DFT results

Fe$_{7}$Mn (space group Im$\bar{3}$m) was studied in DFT-r2SCAN, where its mean Bader atomic volume of manganese equals 11.6 Å^3 and its mean Bader atomic volume of iron equals 12.2 Å^3.

Within r2SCAN+rVV10, C$_{16}$H$_{16}$ClN$_{3}$O$_{4}$ (space group P$\bar{1}$) is found to have a mean Bader atomic volume of carbon of 8.8 Å^3, a mean Bader atomic volume of hydrogen of 6.4 Å^3, a mean Bader atomic volume of oxygen of 16.2 Å^3, a mean Bader atomic volume of nitrogen of 12.5 Å^3 and a mean Bader atomic volume of chlorine of 30.7 Å^3.

Within DFT-r2SCAN, AgCu$_{6}$Pd (space group P4/mmm) is found to have a mean Bader atomic volume of palladium of 15.7 Å^3, a mean Bader atomic volume of copper of 11.7 Å^3 and a mean Bader atomic volume of silver of 15.5 Å^3.

Within DFT-r2SCAN, Zn$_{2}$NaRb$_{3}$H$_{8}$ (space group P$\bar{3}$m1) is found to have a mean Bader atomic volume of rubidium of 28.6 Å^3, a mean Bader atomic volume of sodium of 10.1 Å^3, a mean Bader atomic volume of zinc of 17.2 Å^3 and a mean Bader atomic volume of hydrogen of 13.5 Å^3.

InPt$_{4}$Ti$_{3}$ (space group Pmma) was studied in DFT-r2SCAN, where its mean Bader atomic volume of titanium equals 9.9 Å^3, its mean Bader atomic volume of platinum equals 20.8 Å^3 and its mean Bader atomic volume of indium equals 14.6 Å^3.

Within r2SCAN+rVV10, Bi$_{4}$ZrHf (space group I422) is found to have a mean Bader atomic volume of hafnium of 17.2 Å^3, a mean Bader atomic volume of zirconium of 16.8 Å^3 and a mean Bader atomic volume of bismuth of 30.6 Å^3.

Within DFT-r2SCAN, Pt$_{2}$RuNi (space group Pmmm) is found to have a mean Bader atomic volume of nickel of 10.3 Å^3, a mean Bader atomic volume of ruthenium of 13.2 Å^3 and a mean Bader atomic volume of platinum of 16.0 Å^3.

GaZn$_{7}$Ag$_{3}$ (space group P3m1) was studied in DFT-r2SCAN, where its mean Bader atomic volume of silver equals 18.8 Å^3, its mean Bader atomic volume of zinc equals 15.0 Å^3 and its mean Bader atomic volume of gallium equals 15.9 Å^3.